DFT (r2SCAN) run on amorphous ternary oxide containing indium and zinc in a mole ratio of 1 to 3, O atom (neighbours Zn at 1.90 Å (which has 3 O), Zn at 1.95 Å (4 O), In at 2.08 Å (5 O); 2.34 Å from the defect) at interstitial H (charge 0; as H on metal; nearest metals Zn at 1.7 Å, Zn at 1.9 Å, In at 2.1 Å, In at 2.7 Å and Zn at 3.1 Å) (remark: a learned potential made the glass; the structure isn't a minimum in HSE06; this form is never the stable one in HSE06) finished: net s spin on the atom (in its PAW sphere) = 0.003 electrons, net p spin on the atom (in its PAW sphere) = 0.092 electrons
PBE0-D3(BJ)/SMD//B3LYP-D4 run on the aqueous cleavage of the Si-N bond of Si(NH2)(OH)2-N(SiH3)2 (a cluster model of silicon nitride) by water, 3 further explicit waters, in pure water, associative path (remark: this method missed its lab check; ωB97M-V's Si-N barriers are far below those from measured etch rates) finished: Gibbs energy barrier at 25 °C (largest rise from the reactants or any minimum reached first) = 54.1 kJ/mol, log10 of the Eyring rate per bond in s⁻¹ (25 °C, in pure water) = 3.3
PBEsol ΔSCF on r²SCAN+rVV10 geometries run on Ir(111)-(2×2) with 0.25 ML of O in fcc sites, surface Ir atom (bonded to O and 9 Ir, and to In of the adsorbate; 1.2 Å below the adsorbate-free surface's top heavy atom; one of 3 alike) beside intact adsorbed InMe3, coverage 0.98 per nm² (remark: its lab check passed, but had no case like this; at best metastable, as a reacted form is lower) finished: core-level Ir 4f7/2 binding energy (from the Fermi level, calibrated to one measured line) = 60.71 eV, core-level Ir 4f7/2 binding-energy shift (relative to the substrate's own line) = -0.10 eV
r²SCAN+rVV10 run on clean (110) facet of W, reaction Hf(NMe2)4 → C8H23HfN4* + H* (by C-H scission; Hf(NMe2)4 = tetrakis(dimethylamido)hafnium) at a full inhibitor layer of (diethylamino)trimethylsilane (bound by SiMe3(NEt2) → SiC7H18N* + ½ H2; 2.0 per nm²), less one molecule per cell,, 1.48 nm² cell (remark: not checked against measurements) finished: reaction energy (from the separated reactants to the adsorbed products) = -2.84 eV
rev-vdW-DF2 run on amorphous SiO2 surface with 4.1 OH groups per nm², band of the rock of CH3 bonded to C (mixed with the rock of CH3 bonded to N; the 2nd highest in wavenumber of 4 such; 4 modes per cell) at the reacting site after the step O-H* + Hf(NEtMe)4 → O-Hf(NEtMe)3* + HNEtMe, 1.5 nm² cell (remark: not checked against measurements; one small patch, and a learned potential made the glass; the product may have lower forms) finished: infrared intensity (per cell, field normal to the surface) = 15 km/mol
r²SCAN-D4//ωB97X-D3(BJ) run on gas-phase ion-pair formation e⁻ + GaH3(py) → GaH2(py)⁺ + H⁻ + e⁻, py: pyridine (remark: not checked against measurements) finished: thermochemical threshold energy at 0 K = 7.91 eV
hybrid DFT (HSE06) run on V_O + S near the interface of a-HfO2 on a-InGa3Zn2O8, 0.7 Å into the amorphous InGa3Zn2O8 from interface 1 (remark: one site in one model; its depth differs with its charge) finished: net spin moment (charge state +3) = 1 μB, length of the S atom's shortest bond, to O (charge state +3) = 1.548 Å, intrinsic atomic orbital (IAO) charge of the S atom (charge state +3) = 0.41 e, largest Hirshfeld spin of one atom, on S (charge state +3) = 0.61 μB
hybrid DFT (HSE06) run on hafnium zirconate (space group P-1, no. 2), Ti interstitial, an ordered alloy, with the pure elements as reservoirs (remark: a lower state may be missing; a hybrid suits this metal reservoir poorly; not checked against measurements) finished: formation energy with Fermi level in mid gap = -0.64 eV, most stable charge with Fermi level in mid gap = 3 e, formation energy with Fermi level at valence band top (charge +4) = -11.17 eV, formation energy with Fermi level at valence band top (charge +3) = -8.81 eV, formation energy with Fermi level at valence band top (charge +2) = -5.63 eV, formation energy with Fermi level at valence band top (charge +1) = -1.54 eV
HISS run on oxygen vacancy in amorphous indium–gallium–zinc oxide (In:Ga:Zn atomic ratio 1:3:6), 154-atom sample no. 6, Fermi level at the conduction band minimum, against ½O2 (remark: a learned potential made the glass; not checked against measurements; corrected for the glass's own relaxation) finished: lowest formation energy plus long-range migration barrier (charge +2) = 4.74 eV
r²SCAN+rVV10 run on clean AlN(10-10), gain peak (mostly the N-H stretch of weakly hydrogen-bonded NH2 bonded to Al and N) in the infrared difference spectrum (after less before, reacting groups only, field normal to the surface, 20 cm-1 line width) of the step N2H4(g) → N2H3* + H* (at two bonded surface atoms (bare Al and bare N)), 1.2 nm² cell (remark: not checked against measurements; the product may have lower forms) finished: infrared intensity gained (per cell, as that of one line of the same height) = 11 km/mol
r²SCAN+rVV10//rev-vdW-DF2 run on surface reaction HCOOH_ads → CHOH_ads + O_ads on Mo(110) with 7.1 × 10¹⁴ cm⁻² of preadsorbed F, 1.12 nm² cell (remark: the same calculation in rev-vdW-DF2 missed its lab check on clean surfaces' barriers; the layer rearranges into a higher form than its reference, and a lower one may exist; the barrier may be too high, as the path starts above the reactants' lowest state) finished: activation barrier from the adsorbed reactant = 0.64 eV, reverse activation barrier from the separately adsorbed products = 1.40 eV
HSE06-D3(BJ)//r²SCAN+rVV10 run on amorphous Si3N4 surface with 4.3 F atoms and 4.3 NH groups per nm², reaction RuO4 → RuO4* (in which the surface's N-Si bond parts), 1.16 nm² cell (remark: not checked against measurements; its edge-sharing tetrahedra may be unusually reactive; one patch of a glass that a learned potential made; the slab has a lower form) finished: reaction energy (from the separated reactants to the adsorbed products) = -0.69 eV
HSE06 on r²SCAN geometries run on amorphous InGaZnO_x (In/Ga/Zn molar ratio 2/1/3), O atom (bonded to 3 In and 1 Zn; 2.89 Å from the defect) at interstitial H (charge -1; as a hydroxyl; nearest metals Zn at 2.5 Å, Zn at 2.5 Å, Zn at 2.6 Å, In at 2.7 Å and In at 2.7 Å) (remark: such values missed their lab check; a learned potential made the glass; metals trap two of the electrons, and in HSE06 such forms are almost never as stable as charge +1; includes a lasting rearrangement of the glass) finished: quadrupole coupling C_Q of ¹⁷O = 3.66 MHz
RPBE//r²SCAN+rVV10 run on H-passivated Si(100)-(2×1), each dimer atom bonded to one H, reaction Si-H* + Si(nPr)Cl3 → Si-Si(nPr)Cl2* + HCl (ligand exchange on a hydrogen-ended surface), 1.18 nm² cell (remark: not checked against measurements) finished: activation barrier (from the adsorbed state) = 2.48 eV, transition-state energy (relative to the separated reactants) = 2.72 eV, reverse barrier (from the adsorbed products) = 1.60 eV, overall barrier (largest rise from any state to a later one, desorption included) = 2.72 eV
LAK run on H on O's site in a stack of monoclinic HfO2(010) between W(110) electrodes with 5.6 more O per nm², 1.8 Å from the electrode's outer plane at interface 1, at a site bonded to 2 Hf + 2 W, 9.4×10¹³ per cm² (remark: one site in one model) finished: number of Bader electrons that the electrode gains from the defect = 0.78, Bader charge of the H atom = -0.63 e
LAK on r²SCAN geometries run on amorphous ternary oxide containing indium and gallium in a mole ratio of 3 to 1, In atom (neighbours O at 2.09, 2.13, 2.19, 2.28, 2.36 and 2.38 Å; nearest metal In at 3.10 Å; 4.92 Å from the defect) at an O vacancy (charge +1; the missing O was bonded to 1 In and 2 Ga; nearest metals Ga at 1.7 Å, In at 2.1 Å, Ga at 2.1 Å, Ga at 3.2 Å and In at 3.2 Å) (remark: not checked against measurements; a learned potential made the glass; the isotropic part lacks core polarization; this form is never the stable one in HSE06) finished: isotropic ¹¹⁵In hyperfine coupling = 80.0 MHz, principal ¹¹⁵In hyperfine value (smallest in size) = 77.0 MHz, principal ¹¹⁵In hyperfine value (middle in size) = 78.0 MHz, principal ¹¹⁵In hyperfine value (largest in size) = 85.0 MHz
a mean-field microkinetic model on RPBE//rev-vdW-DF2 (worse than guessing on published processes) run on thermal ALD of NbSi2 on Si-terminated NbSi2(10-12) from NbCp(CO)4, then SiH3CH3, doses: 10 Pa for 2 s then 100 Pa for 10 s, with 5 s purges (remark: this model missed its lab check; the model has no sink for the precursor's carbon, so any that stays limits growth; saturation is unsure, as dense layers rebuild the surface; no growth of NbSi2, with solid Nb6C5 favoured; that may be false, as this functional puts deposition too far uphill) finished: net Nb growth per cycle (100 °C) = 0.00 atoms/nm², net Si growth per cycle (100 °C) = 0.00 atoms/nm², net Nb growth per cycle (200 °C) = 0.00 atoms/nm², net Si growth per cycle (200 °C) = 0.00 atoms/nm²
r²SCAN-D4//ωB97X-D3(BJ) run on electron-induced loss of a singly charged bromine cation from gas-phase InFBr leaving neutral InF and 2 free electrons (remark: not checked against measurements) finished: thermochemical threshold energy at 0 K = 13.31 eV
r²SCAN ΔSCF run on amorphous InGaZnO_x (In/Ga/Zn molar ratio 5/1/3), metal with a share of the trapped electrons at an O vacancy (charge 0) (remark: not checked against measurements; a learned potential made the glass; some sites may ionize in a larger cell) finished: core-level Zn 2p binding-energy shift (relative to its element's mean in the defect-free film, mean over 5 sites where that is Zn) = 0.08 eV, core-level Zn 2p binding-energy shift (relative to its element's mean in the defect-free film, lowest of 5 sites where that is Zn) = -0.15 eV, core-level Zn 2p binding-energy shift (relative to its element's mean in the defect-free film, highest of 5 sites where that is Zn) = 0.22 eV, scatter (1σ) of the core-level Zn 2p binding-energy shift (over 5 sites where that is Zn) = 0.14 eV
PBE0-D3(BJ)//ωB97X-D3(BJ) run on the gas-phase addition OsO4 + H2O → OsO3(OH)2 (remark: not checked against measurements) finished: reaction enthalpy at 298 K = 72.0 kJ/mol
r²SCAN with semicore states run on low-density amorphous structure of InGaZnO4 at 5.24 grams per cubic centimetre, 24 In atoms, defect-free, quenched sample 2 (remark: such values missed their lab check, which had only other elements; a learned potential made the glass) finished: mean size of the quadrupole coupling C_Q of ¹¹⁵In (over all) = 227 MHz, mean size of the quadrupole coupling C_Q of ¹¹⁵In (over the 3 bonded to 4 O) = 338 MHz, mean size of the quadrupole coupling C_Q of ¹¹⁵In (over the 13 bonded to 5 O) = 240 MHz, mean size of the quadrupole coupling C_Q of ¹¹⁵In (over the 7 bonded to 6 O) = 157 MHz
DFT (PBEsol) run on Al3Ru2 (space group I4/mmm, no. 139), Os2Al3-type structure, in tension along [001], other stresses relaxed (remark: the same calculation in r2SCAN missed its lab check) finished: ideal tensile strength (first peak of the true stress) = 15.8 GPa
scalar-relativistic r²SCAN run on Fe + Ru system (two neutral atoms in free space), lowest electronic state found, positive if the Ru end is positive finished: dipole moment (0.6 Å apart) = 0.11 D, dipole moment (0.7 Å apart) = 0.30 D, dipole moment (0.8 Å apart) = 0.28 D, dipole moment (0.9 Å apart) = 0.26 D, dipole moment (1 Å apart) = 0.08 D, dipole moment (1.1 Å apart) = 0.25 D
RPBE run on interstitially B-doped (101) twin boundary in MnP-type NiSi, 0.99 solute atoms per nm² (remark: not checked against measurements; a lower structure may exist) finished: segregation energy from the same sort of site in bulk NiSi (negative if bound) (most stable site) = -1.91 eV